With DFT-HSE06, we obtain for N on O's site next to N on O's site in monoclinic ZrO2 in P21/c (charge +2, spin 1, on the O site with 3 Zr at a mean 2.09 Å and the O site with 3 Zr at a mean 2.09 Å, about C1 symmetry, nucleus: Zr with 6 O at 2.03 to 2.31 Å and 1 N at 2.35 Å, 3.13 Å from the atom with the most spin) (remark: the ground state is unsure; the isotropic part lacks core polarization) a ⁹¹Zr anisotropic hyperfine coupling constant b (A∥ = a + 2b) of -3.74 MHz.